Computed values

compound	space group	case	method	remark	result
W3Mo	Fm-3m	neutral Mo antisite on the W site (next to 4 Mo and 4 W), 32-atom supercell	DFT (r2SCAN)	doubtful	density of states within about 0.4 eV of the Fermi energy 0.528 states/eV per atom
(10-10)-oriented ZrPtSi surface	P63mc	slab thickness = 14.6 Å	MVS	-	density of states within about 0.2 eV of the Fermi energy 0.409 states/eV per atom
Zr3InC	Cmcm	Ga-on-In substitution, on 1 of 6 sublattice sites	DFT-PBEsol	-	substitution energy -0.39 eV
Sc4ZrN4	I4/m	(101) surface, 11.4 Å film	BEEF-vdW	-	work function φ 3.21 eV